First-principles data

Formula & Space group & Method & Calculated band gap [eV] \\
\hline
InOY$_{3}$ & C2/c & r²SCAN & 0.00 \\
CoVO3 & P-1 & HSE06 & 2.74 \\
PdS$_{8}$Ti$_{4}$ & C2/m & r²SCAN & 0.00 \\
C$_{36}$H$_{30}$Ge$_{2}$O$_{2}$ & P-1 & HSE06 & 4.93 \\
CsO$_{3}$RbSe & P-3m1 & HSE06 & 5.56 \\
Rb7Cu3O8 & P1 & HSE06 & 2.62 \\
K2ScPuO4 & P2/m & HSE06 & 2.37 \\
Y5Si2Te & I4/mcm & r²SCAN & 0.00 \\
C$_{6}$FLi$_{3}$N$_{6}$O$_{6}$Sr$_{2}$ & P6$_{3}$/m & HSE06 & 5.46 \\
CsCeMnTe3 & Cmcm & HSE06 & 2.38 \\
BiCsO$_{8}$S$_{2}$ & R-3 & HSE06 & 5.98 \\
GaPaSnO6 & P-31c & r²SCAN & 3.27 \\